hafnium zirconium carbide Hf$_{4}$ZrC$_{5}$ (No. 87), (0 0 1) slab by r2SCAN meta-GGA -> E$_{ads}$ of NH$_{3}$ (r2SCAN) -0.88 eV